First-principles data

We ran TASK on interstitial O near the SiO2/Si(111) interface (d = 0.7 Å into Si from interface 2, 2-fold Si coordination for q = 0, 2-fold for q = -2) (remark: one site in one model; one charge is only metastable; its rebonding leaves an atom further out short of a bond; its depth differs with its charge; the same calculation in HSE06 missed its lab check) and found that its E(-1/-2) − EV, with EV of Si is 1.23 eV.
We ran r2SCAN+rVV10//rev-vdW-DF2 on the MeCpH → MeCp + H step on Ir(100), all species adsorbed (MeCpH: 1-methylcyclopentadiene) (remark: not checked against measurements) and found that its ΔE_rxn (species adsorbed separately) is -0.86 eV.
We ran PBEsol (partly with r2SCAN force constants) + T-matrix on a Sc substitutional on Mg in B1 MgO (net charge +1 e) (remark: not checked against measurements; the defect's scattering is probably a little low; a charged defect's resonance can depend on the cell's size) and found that its lowest resonance frequency in phonon scattering from the phase shifts, including broad resonances is 11 THz.
When interstitial Al in Ge4SeS3 (P-1) (an ordered alloy) is calculated with G0W0@r2SCAN + r2SCAN+rVV10 relaxation energies (remark: a lower state may be missing; a charge may not be stable; not converged with the cell's size; not checked against measurements), the (1+/2+) CTL above the VBM is 0.48 eV.
We ran r2SCAN with HSE06 band edges + a hydrogenic model with r2SCAN's band mass on an I substitutional on Se in ordered Mg0.125Zn0.875Se (No. 216) (ordered alloy, 16e, Zn×4 at 2.47 Å on average, optimal growth conditions for the defect, Δμ_I = -1.22 eV, Δμ_Se = -1.7 eV (elemental reference)) (remark: not converged with the cell's size; not checked against measurements) and found that its defect formation energy at the valence band maximum (q = 0) is 1.50 eV.
We ran r2SCAN-D4//ωB97X-D3(BJ) on the product complex of the gas-phase protolysis Nb((CH3)3CN)(N(CH3)2)3 + H2O2 → Nb((CH3)3CN)(N(CH3)2)2(OOH) + HN(CH3)2 (singlet spin state) (remark: not checked against measurements) and found that its ΔH_298 with respect to the isolated reactants is -138.1 kJ/mol.
When Si on La's site next to a vacancy of O in hexagonal La2O3 (P-3m1) (charge +2, spin 1/2, on the O site with 6 La at a mean 2.73 Å, about Cs symmetry, nucleus: Si with 4 O at 1.65 to 1.68 Å, part of the defect, 6.0 Å from the atom with the most spin) is calculated with PBEsol on HSE06 geometries, the N↑ − N↓ in the atom's Voronoi cell is 0.001 electrons.
When interstitial H near the HfO2/Si(001) interface (depth 7.9 Å into Si measured from interface 2, the lower Si(001) face facing HfO2, 2 Si bonding partners at charge +1, 1 Si at charge -1) is calculated with hybrid DFT (HSE06) (remark: one site in one model), the nearest-neighbour distance of the H atom (H–Si), q = 0 is 1.626 Å and the Hirshfeld spin population of the most spin-polarized atom, Si, charge state 0 is 0.19 Bohr magnetons.
We ran rev-vdW-DF2 on AlF3* → AlF2* + F* on the Al-terminated D0₂₃ ZrAl3(110) surface and found that its Al-F separation at the saddle point for the dissociating bond is 3.13 Å, its transition-state imaginary-mode wavenumber with immobile slab atoms, sign dropped is 83 cm⁻¹, its net Bader charge on the adsorbate in the activated complex is -1.55 e and its ΔZPE‡ (forward) is -0.03 eV.
We ran ωB97M-V/C-PCM//B3LYP-D4 on SiF3–OSi(OSiH3)3 + H2O (aqueous Si–O cleavage assisted by H3PO4, SiO2 cluster model) (1 M etchant, 3 more waters treated explicitly, associative channel) (remark: this method missed its lab check; in ωB97M-V/SMD it lies below a neighboring minimum, so is no barrier from that side) and found that its ΔG‡ of TS3 (step with 2 H transfers) with respect to the separated reactants at 25 °C is 29.1 kJ/mol.
We ran harmonic transition-state theory on rev-vdW-DF2 on *CHNH → *HCN + *H on NiAl(100) (Al-terminated) (remark: this method missed its lab check on barriers) and found that its decadic logarithm of the forward rate coefficient in s⁻¹ at 200 °C is -6.5, its decadic logarithm of the forward rate coefficient in s⁻¹ at 300 °C is -3.0, its decadic logarithm of the forward rate coefficient in s⁻¹ at 400 °C is -0.4 and its log10 kb (s⁻¹ per site, unit coverages) at 300 °C is -1.1.
When a Ga atom (bonded to 4 O; to 5 O without the defect; 1.89 Å from the defect) at an O vacancy (charge +2; the missing O was bonded to 1 In, 1 Ga and 1 Zn; nearest metals Ga at 1.9 Å, Zn at 2.0 Å, In at 2.6 Å, Ga at 3.3 Å and Ga at 3.3 Å) in amorphous In-Ga-Zn-O (In:Ga:Zn = 2:1:2) is calculated with HSE06 on r2SCAN geometries (remark: such values missed their lab check; a learned potential made the glass; includes a lasting rearrangement of the glass), the C_Q (e²qQ/h) of ⁷¹Ga is 21.5 MHz.
When the elementary step Si2H6* → 2 SiH3* on a tetragonal WSi2(112) slab with Si termination and 18.5 W/nm² preadsorbed (slab area 1.24 × 10⁻¹⁴ cm² per cell) is calculated with RPBE//rev-vdW-DF2 (remark: the layer is metastable; only an estimate, as no saddle converged; a reactant or product has no intact minimum), the transition-state energy referenced to the vapor-phase reactant is -3.18 eV and the transition-state destabilization relative to the clean surface, both energies referenced to the gas (positive = less stable) is -4.12 eV.
When Cu(hfac)(cod) adsorbed on Al/Cu-terminated η2-CuAl(001) (axes b < c < a) (cod: 1,5-cyclooctadiene, hfac: hexafluoroacetylacetonate) is calculated with detailed balance with unit sticking on r2SCAN+rVV10//rev-vdW-DF2 (remark: the same calculation in rev-vdW-DF2 missed its lab check on binding energies; an adsorbed state has a lower form, perhaps behind a barrier; some starts fell apart, so it may be short-lived), the desorption rate constant at 200 °C, log10(k/s⁻¹) is -17.8, the desorption rate constant at 300 °C, log10(k/s⁻¹) is -11.3 and the desorption rate constant at 400 °C, log10(k/s⁻¹) is -6.7.
When an In atom (bonded to 6 O; 3.62 Å from the defect) at interstitial H (charge +1; as a hydroxyl; nearest metals In at 2.7 Å, In at 2.7 Å, In at 2.9 Å, Zn at 3.1 Å and In at 3.1 Å) in amorphous In-Ga-Zn-O (In:Ga:Zn = 10:1:1) is calculated with HSE06 on r2SCAN geometries (remark: such values missed their lab check, which had only other elements; a learned potential made the glass), the ¹¹⁵In quadrupolar coupling constant C_Q is 137 MHz.
We ran DFT (r2SCAN) on an In atom (neighbours O at 2.02, 2.08, 2.18 and 2.49 Å; H at 1.78 Å; nearest metal In at 3.12 Å; 1.78 Å from the defect) at interstitial H (charge -1; as H on metal; nearest metals In at 1.8 Å, In at 2.0 Å, Ga at 2.8 Å, Ga at 2.8 Å and In at 3.2 Å) in amorphous In-Ga oxide (In:Ga = 1:5) (remark: not checked against measurements; a learned potential made the glass; usually not the lowest form at this charge; includes a lasting rearrangement of the glass; without the cell's charged background, about 0.2 eV higher per unit of positive charge; with the core hole its sign may differ) and found that its In 1s binding energy shift without final-state effects, relative to the In average in the defect-free film is 0.22 eV and its initial-state contribution to the In 1s binding energy shift, referenced to the same atom with no defect present is -0.34 eV.